Task: estimate the r2SCAN result for Nb2Hg2O6Se (C2).
Answer: net moment 0.00 μB per atom

Q: What does r²SCAN+rVV10 give for Nb5Te4 (I4/m)?
A: The net moment is 0.00 μB per atom.

Q: What does r²SCAN+rVV10 give for In4CaI4Br2 (P4/mnc)?
A: The net moment is 0.00 μB per atom.

Task: estimate the r2SCAN result for ZnAuGe (F-43m).
Answer: net moment 0.00 μB per atom

Task: estimate the r2SCAN result for Na2N2O5 (P1).
Answer: net moment 0.00 μB per atom

Q: What does r2SCAN give for Be2Sr3P2F4 (I4/mmm)?
A: The net moment is 0.00 μB per atom.

Q: What does r2SCAN give for CaN4 (P4/mbm)?
A: The net moment is 0.00 μB per atom.

Q: What does r2SCAN give for SnHg2F4 (I4/mmm)?
A: The net moment is 0.00 μB per atom.

Q: What does r2SCAN give for famatinite Cu3SbS4 (I-42m)?
A: The net moment is 0.00 μB per atom.

Task: estimate the HSE06 result for ordered In0.5Al0.5O (P2_13).
Answer: net moment 0.00 μB per atom

Task: estimate the r2SCAN result for CsCu2Br3 (Cmcm).
Answer: net moment 0.00 μB per atom

Task: estimate the r²SCAN+rVV10 result for LiF (I41md).
Answer: net moment 0.00 μB per atom

Task: estimate the r²SCAN+rVV10 result for TlNbCl6 (R-3).
Answer: net moment 0.00 μB per atom

Task: estimate the r²SCAN+rVV10 result for Rb2TeI6 (Fm-3m).
Answer: net moment 0.00 μB per atom

Q: What does r2SCAN give for Hg3Tb (P6_3/mmc) (remark: 4f moments left out)?
A: The net moment is 0.00 μB per atom.

Q: What does r²SCAN+rVV10 give for BaSrCaO3 (P3m1)?
A: The net moment is 0.00 μB per atom.

Task: estimate the r²SCAN+rVV10 result for LaSiBi (Cmcm).
Answer: net moment 0.00 μB per atom

Q: What does r2SCAN give for CdZn(SCN)4 (P-1)?
A: The net moment is 0.00 μB per atom.

Q: What does r²SCAN+rVV10 give for SnBaP2S6 (Pc)?
A: The net moment is 0.00 μB per atom.

Q: What does HSE06 give for LiAsO3 (R3c)?
A: The net moment is 0.00 μB per atom.

Q: What does r2SCAN give for SnMgBa (P4/nmm)?
A: The net moment is 0.00 μB per atom.

Q: What does r2SCAN give for HgPd2H2 (I4/mmm)?
A: The net moment is 0.00 μB per atom.

Q: What does r²SCAN+rVV10 give for Cs2SeBr6 (Fm-3m)?
A: The net moment is 0.00 μB per atom.

Q: What does PBE give for AuSrSb (P-6m2)?
A: The net moment is 0.00 μB per atom.